DFT results

CaLaPt₂P₂ (P3̄m1) by Ziman's formula (on r2SCAN's electron-phonon coupling, with PBEsol's spin-orbit correction) => rise of the phonon-limited resistivity with temperature at 300 K in r2SCAN, with any correction for spin-orbit coupling 0.373 % per K
Ca₂Pd₃O₈ (C2/m) by DFT (r2SCAN) => electronic permittivity by r2SCAN 6.24
Li₄Mn₃Fe(BO₃)₄ (P1) by r2SCAN+U => largest longitudinal piezoelectric strain coefficient 5.8 pC/N, largest longitudinal piezoelectric stress coefficient 0.29 C/m², largest transverse coefficient e31,f of a clamped film 0.66 C/m², hydrostatic piezoelectric coefficient 1.0 pC/N, largest piezoelectric shear coefficient 8.08 pC/N
ordered AgIn₀.₅Ga₀.₅S₂ (I4̄2m) by hybrid DFT (HSE06) => calculated band gap 1.54 eV